Compound; Space group; System; Functional; Remark; Result; experiment
ordered Cd0.5Hg0.5Te; P3m1, trigonal; under biaxial strain of +1% in the (0001) plane; LDA; without LO-TO splitting; top zone-centre optical mode 148 cm^-1; -
cubic aluminium nitride; F-43m, cubic; under biaxial strain of +1.6% in the (001) plane; GGA-PBEsol; -; "lowest zone-centre optic mode frequency (negative when imaginary) 627.6 cm^-1; mean high-frequency relative permittivity 4.670"; unstrained AlN (zinc blende, F-43m): electronic permittivity 4.2
NiPtMn6N2; P4/mmm, tetragonal; under biaxial strain of -1.2% in the (001) plane; r2SCAN+rVV10; -; "electronic density of states near the Fermi level (within about 0.2 eV) 1.154 states/eV per atom; strain energy per atom 6.753 meV atom⁻¹; mean biaxial stress (tension positive) -9.023 GPa"; -
Al5CoW2; P4/mmm, tetragonal; +0.5% [100] uniaxial strain; GGA-PBE; -; net spin moment 0.20 μB per atom; -